Formula & Case & Theory & Remark & Result \\
\hline
(101) surface of α-cristobalite SiO$_2$ with 4.9 Q³ silanols/nm² & band of the antisymmetric Mo-Cl stretch of Cl bonded to Mo (one mode per cell) at the reacting site before the step O-MoCl4* + SiH4 → O-MoHCl3* + SiH3Cl (earlier: MoCl5 binds at O-H and loses Cl as HCl), cell covering 1.6 square nanometres & r²SCAN+rVV10 & - & average interatomic distance in the bonds that stretch 2.246 Å; bond-projected interatomic force constant in Cartesian coordinates 14.7 eV/Å² \\
4H-SiC & (C$_{\mathrm{i}}$–H$_{\mathrm{i}}$) defect complex, M$_{tot}$ = 0 μ_B at q = +1, M$_{tot}$ = 1 μ_B at q = 0 & HISS & such values missed their lab check & structural relaxation energy of the q = +1 state from the atomic positions of the q = 0 state 0.51 eV; mean number of phonons emitted (Huang–Rhys factor) on relaxing in charge state +1 from the charge 0 geometry 5.8; effective harmonic phonon energy of the q = +1 potential energy curve in the +1/0 configuration coordinate diagram 83 meV; structural relaxation energy of the q = 0 state from the atomic positions of the q = +1 state 0.53 eV; mean number of phonons emitted (Huang–Rhys factor) on relaxing in charge state 0 from the charge +1 geometry 5.9; effective harmonic phonon energy of the q = 0 potential energy curve in the +1/0 configuration coordinate diagram 86 meV \\
aminated monoclinic HfO$_2$(001) (3.8 bridging NH$_2$/nm², 3.8 bridging OH/nm²) after adsorption of 3.8 HF/nm² & removal of one surface atom as H2O(g), simulation cell with a 1.05 nm² cross-section parallel to the surface & RPBE//r²SCAN+rVV10 & not checked against measurements; a rebuilt layer, which a real surface needn't reach; an upper bound; the starting surface has a lower form & energy cost of removal at the easiest site found, with any ligands abstracted from the surface 1.27 eV \\
hexagonal La$_2$O$_3$ & point defect N$_{\mathrm{O}}$, charge +4, at a 4-fold site of O, C1 but nearly Cs symmetry, local vibrational mode: the 2nd highest of 3, an asymmetric O-N-O stretch & r²SCAN & its lab check passed, but had no case like this & harmonic wavenumber shift Δν for ¹⁵N-for-¹⁴N substitution at the defect's nitrogen atom -18.4 cm⁻¹ \\
monoclinic Ga$_2$O$_3$ & (Be$_{\mathrm{Ga}}$–S$_{\mathrm{O}}$) defect complex, defect charge +1, Ga site with CN = 4 and O site with CN = 3, C1 point symmetry & HSE06 at r²SCAN's lattice & - & average distance between the defect Be atom and 3 neighboring O atoms 1.623 Å; S-O bond distance at the defect site 1.690 Å \\